At the r²SCAN level, SnGe2SiO8 [C2] shows a calculated band gap Eg of 3.60 eV.
According to LDA, zinc blende CdSe has a calculated band gap Eg of 0.41 eV. Measurements on it find a band gap of 1.7 eV (zincblende, 300 K).
According to LDA, a (001) surface slab of TiRuSi (approximately 7 Å thick, indexed in the unit cell of the ordered structure) has a calculated band gap Eg of 0.00 eV.
According to HSE, ScInO3 [R3c] has a calculated band gap Eg of 4.62 eV.
According to HSE06@PBE, the SnSi3 (11-20) surface [R3m] (slab thickness 8.1 Å, H-passivated) has a calculated band gap Eg of 1.76 eV.
At the GGA-PBE level, TiWO5 [Pmm2] shows a calculated band gap Eg of 0.28 eV.
According to GGA-PBE, the K4NaCl5 (11-20) surface [R-3m] (t_film = 6.6 Å) has a calculated band gap Eg of 4.07 eV.
According to r²SCAN, the (100) surface of MgNi2P [Pnma] (12.8 Å film) has a calculated band gap Eg of 0.00 eV.